Simulation summary

Crystal  Space group  System  Theory  Remark  Result
tetragonal Ti2Ni9Zn  P4/mmm  neutral Zn-site vacancy, 48-site supercell, all Δμ = 0 relative to the elemental phases  DFT (r2SCAN)  -  formation energy 2.46 eV
hexagonal BaMgAu  P-6m2  La at the Ba position, sublattice concentration 1/8  vdW-DF3-opt2  doubtful: it includes the strain energy of another functional's geometry  substitution energy 0.19 eV
Zr2TiMoC4  P-1  -  HISS  -  density of states within about 0.4 eV of the Fermi level 0.246 states/eV per atom
tetragonal InSn2Sb  I-42d  (110) facet, thickness t = 7.0 Å  DFT (PBEsol)  doubtful: the k-mesh, or the interpolation on it, may be too coarse  work function 4.26 eV
K2MgH4  I4/mmm  (001) surface, 6.7 Å film  BEEF-vdW  -  ionization energy 3.86 eV
triclinic LiMoS2  P-1  neutral S-site vacancy (site 2 of 4), 32-site supercell, all Δμ = 0 relative to the elemental phases  DFT (r2SCAN)  -  formation energy 4.03 eV
triclinic Pd7Cu4In  P-1  neutral Pd-site vacancy (site 3 of 4), cell size N_atoms = 24  DFT (r2SCAN)  doubtful: the average over energy may be far from the value at the Fermi level itself, and can even change the other way  density of states within about 0.4 eV of the Fermi level 0.492 states/eV per atom
monoclinic Ga5Al2N5AsP  Cm  -  PET-MAD-S 1.6 (machine-learned potential)  -  bulk modulus 144 GPa
orthorhombic TiRuSi  Pnma  (010) facet, thickness t = 3.9 Å  r2SCAN+D3(BJ)+SOC  -  density of states within about 0.2 eV of the Fermi level 0.644 states/eV per atom
RhPt5  Cmmm  (100) surface, 3.9 Å film  hybrid DFT (HSE06)  doubtful: it includes the strain energy of another functional's geometry  surface energy 2.12 J/m2
tetragonal Hf4TiC5  I4/m  -  DFT (r2SCAN)  -  formation energy -1.09 eV/atom
monoclinic Sc4AuSe3  P2/c  -  PET-MAD-S 1.6 (machine-learned potential)  -  formation energy -1.54 eV/atom
Pb3Sn2Se5  -  (010) thin film, thickness ≈ 9 Å, indexed as {100} in the underlying cubic cell, Ge substituted for the outermost Sn  DFT (PBEsol)  -  electron affinity 4.06 eV
monoclinic VSnS2Se2  P2/m  -  OFR2  -  net magnetic moment 0.15 μB/atom
tetragonal LaRhGe  I4_1md  (110) facet, thickness t = 12.2 Å  hybrid DFT (HSE06)  -  calculated band gap 0.00 eV
monoclinic MnBeTe2  Cm  -  DFT (LDA)  not the ground state; doubtful: it includes the strain energy of another functional's geometry  formation energy 0.10 eV/atom
tetragonal HfPd4Zn5  P4/mmm  (110) facet, thickness t = 8.7 Å  r2SCAN+SOC  -  density of states within about 0.2 eV of the Fermi level 0.488 states/eV per atom
In2GaP2As  Cm  neutral P-on-As antisite, 36-atom cell  RS-DDH  -  calculated widest gap near the Fermi level 1.102 eV; calculated gap between filled and empty levels 1.102 eV
Ba3Ti2O6  I4/mmm  (101) surface, 3.9 Å film  DFT (r2SCAN)  -  density of states within about 0.2 eV of the Fermi level 0.919 states/eV per atom
orthorhombic Ga3AlP3Sb  Pmm2  neutral Ga-site vacancy (site 1 of 3), cell size N_atoms = 32  hybrid DFT (HSE06)  -  calculated gap between filled and empty levels 0.000 eV
orthorhombic SnGe2Se2Te  Cmc2_1  (110) facet, thickness t = 11.4 Å  hybrid DFT (HSE06)  -  calculated band gap 1.23 eV
AgCu2AuSn2  Cmcm  (010) surface, 18.9 Å film  r2SCAN+SOC  doubtful: it includes the strain energy of another functional's geometry  surface energy 0.66 J/m2
MgFeO2  P4/mmm  -  DFT (r2SCAN)  -  volume 9.6 Å³/atom
rhombohedral Li2MgMnF6  R3  neutral antisite Mg on the Mn sublattice, cell size N_atoms = 40  DD-RSH-CAM  -  calculated widest gap near the Fermi level 10.99 eV; calculated gap between filled and empty levels 10.99 eV; net spin moment of the cell 15 μB; largest spin moment on one atom 4.526 μB